According to DFT (r2SCAN), a neutral missing lutetium atom in a sheet of LuH₂Br (32-atom cell, from the pure elements) has a ΔEf of 6.68 eV.
At the DFT (PBEsol) level, a neutral Mg vacancy in MgSc2Ru4Al (P4/mmm) (32-atom cell, from the pure elements) shows a ΔEf of 3.32 eV.
According to DFT (PBEsol), the neutral carbon interstitial in tetragonal In₉Sn₂Bi (P4/mmm) (24-atom cell, from the pure elements) has a ΔEf of 3.11 eV.
According to DFT (PBEsol), a neutral missing phosphorus atom (8-fold site) in hexagonal Co₇P₄ (P6̄m2) (33-atom cell, Co-rich) has a ΔEf of 1.97 eV.
According to DFT (PBEsol), a neutral Al-on-Zn antisite (9-fold site) in Zn13Al2 (R-3m) (30-atom cell, Zn-rich) (remark: doubtful: the cells may differ in a second way, such as a distortion that only some of them made, so their differences needn't come from the stated change) has a ΔEf of -1.00 eV.
According to PET-MAD-S 1.6 (machine-learned potential), neutral niobium on the molybdenum site (site 4 of 4) in cubic NbMo₁₅ (Pm3̄m) (32-atom cell, Nb-rich) has a ΔEf of -0.20 eV.
According to hybrid DFT (HSE06), a neutral missing zirconium atom in tetragonal ZrZnGa₂ (P4/mmm) (32-atom cell, from the pure elements) (remark: doubtful: it includes the strain energy of another functional's geometry) has a ΔEf of 2.62 eV.
At the hybrid DFT (HSE06) level, a neutral C-on-Ge antisite (site 2 of 5) in Sn3Si5C3Ge5 (Pm) (32-atom cell, from the pure elements) (remark: doubtful: it includes the strain energy of another functional's geometry) shows a ΔEf of 1.91 eV.
At the DFT (r2SCAN) level, a neutral missing selenium atom (site 2 of 3) in monoclinic Pb₅SSe₃Te (Cm) (30-atom cell, from the pure elements) (remark: doubtful) shows a ΔEf of 2.41 eV.
At the DFT (r2SCAN) level, neutral scandium on the gold site in tetragonal Sc₅Pd₂Au (I4/mcm) (32-atom cell, from the pure elements) shows a ΔEf of 2.42 eV.
According to DFT (LDA), a neutral Se vacancy (site 1 of 5) in Zr2Sn3S5Se5 (P3m1) (45-atom cell, from the pure elements) (remark: doubtful: it includes the strain energy of another functional's geometry) has a ΔEf of 1.33 eV.
At the DFT (PBEsol) level, a neutral Pt-on-P antisite in BaPt2P (I41/amd) (32-atom cell, from the pure elements) shows a ΔEf of 2.07 eV.
According to hybrid DFT (HSE06), neutral gold on the zirconium site in hexagonal Zr₃Rh₂AuAl₃ (P6̄2m) (27-atom cell, from the pure elements) (remark: doubtful: it includes the strain energy of another functional's geometry) has a ΔEf of 2.00 eV.
At the SevenNet-0 (machine-learned potential) level, a neutral missing tin atom (site 3 of 3) in monoclinic Sn₅HgSe₆ (C2/m) (36-atom cell, from the pure elements) shows a ΔEf of 0.34 eV.
At the DFT (r2SCAN) level, a neutral Mg-on-Sn antisite in Mg2Rh4SnGe (P4/mmm) (32-atom cell, from the pure elements) shows a ΔEf of -0.50 eV.
According to MACE-MPA-0 (machine-learned potential), a neutral missing antimony atom (site 2 of 3) in monoclinic GaBPSb (Cm) (24-atom cell, from the pure elements) has a ΔEf of 1.01 eV.
According to DFT (r2SCAN), a neutral S vacancy (4-fold site) in KAuS3 (C2/c) (30-atom cell, from the pure elements) has a ΔEf of 0.47 eV.
At the optB86b-vdW level, a neutral missing sulfur atom (site 4 of 4) in rhombohedral CdS (cadmium sulfide) (R3m) (32-atom cell, Cd-rich) (remark: doubtful: it includes the strain energy of another functional's geometry) shows a ΔEf of 1.37 eV.
According to SevenNet-l3i5 (machine-learned potential), a neutral Cs vacancy in CsVSe3 (C2221) (40-atom cell, from the pure elements) has a ΔEf of 2.60 eV.
At the hybrid DFT (HSE06) level, a neutral lead interstitial in monoclinic PbSn₄Te₅ (C2/m) (30-atom cell, from the pure elements) (remark: doubtful: it includes the strain energy of another functional's geometry) shows a ΔEf of 2.02 eV.
According to OFR2, a neutral missing aluminum atom (2-fold site) in tetragonal CoAl₅ (I4/mcm) (24-atom cell, Co-rich) (remark: doubtful: it includes the strain energy of another functional's geometry) has a ΔEf of 1.44 eV.
At the DFT (PBEsol) level, neutral aluminum on the arsenic site (next to 3 Al and 1 In) in orthorhombic InAl₃As₃Sb (Amm2) (32-atom cell, from the pure elements) shows a ΔEf of 2.95 eV.
At the DFT (LDA) level, a neutral H interstitial in In2NP (P3m1) (32-atom cell, from the pure elements) (remark: doubtful: it includes the strain energy of another functional's geometry) shows a ΔEf of -0.51 eV.
At the r²SCAN+SOC level, a neutral missing silver atom (site 2 of 3) in monoclinic Ag₅Al₃ (C2/m) (24-atom cell, Ag-rich) (remark: doubtful: it includes the strain energy of another functional's geometry) shows a ΔEf of 0.63 eV.